Simulation summary

[LDA on rescaled PBEsol geometries] ruthenium monoaluminide (space group Pm-3m), ledge along [1-10] on the (110)-oriented surface, unreconstructed single-layer step, vicinal (3 3 -1) surface, terrace width 8.9 Å, most stable edge termination in PBEsol at mid-range chemical potentials, lowest-coordinated atom 7-fold Al, excess of 0.5 Al atoms per period relative to bulk plus terraces (remark: the same calculation in r2SCAN+rVV10 missed its lab check; not converged with the slab's thickness or the k-mesh): step formation energy per period at chemical potentials midway between the elemental limits = 119 meV, step energy per unit length at chemical potentials midway between the pure-element limits = 28.4 meV/Å, step energy per repeat unit under Ru-rich conditions (Δμ_Ru = 0 relative to elemental Ru) = 433 meV, step energy per repeat unit under Al-rich conditions (Δμ_Al = 0 relative to elemental Al) = -195 meV
[LDA on rescaled PBEsol geometries] nickel monoaluminide (space group Pm-3m), ledge along [1-10] on the (110)-oriented surface, unreconstructed single-layer step, vicinal (3 3 -1) surface, terrace width 8.6 Å, most stable edge termination in PBEsol at mid-range chemical potentials, lowest-coordinated atom 7-fold Al, excess of 0.5 Al atoms per period relative to bulk plus terraces (remark: the same calculation in r2SCAN+rVV10 missed its lab check): step formation energy per period at chemical potentials midway between the elemental limits = 456 meV, step energy per unit length at chemical potentials midway between the pure-element limits = 113.7 meV/Å, step energy per repeat unit under Ni-rich conditions (Δμ_Ni = 0 relative to elemental Ni) = 811 meV, step energy per repeat unit under Al-rich conditions (Δμ_Al = 0 relative to elemental Al) = 101 meV